First-principles data

compound; theory; remark; static relative permittivity εr
amorphous Al-Zr-Hf-O-N (cation ratio Al:Zr:Hf = 49:31:20, N/(N+O) = 0.28); r2SCAN; a learned potential made the glass; 17.5